Calculations on YScGaN3 (P3m1) (-3.6% biaxial strain in the (0001) plane) with SevenNet-l3i5 (machine-learned potential) yield a total energy per atom referenced to zero strain of 38.53 meV/atom and a direction-averaged in-plane stress σip (positive for tension) of -14.69 GPa.
With DFT (r2SCAN), we obtain for InAl2SbAs2 (Imm2) a heat of formation of -0.41 eV per atom.
With GW (G0W0 from PBE), we obtain for ZnTe (F-43m) a calculated bandgap of 1.96 eV. When ZnTe (F-43m) is measured, the band gap is 2.25 eV (zinc blende).
With DFT (PBE), we obtain for tetragonal Ca2SO (P4/mmm, tetragonal) an electron effective mass of 0.43 m0.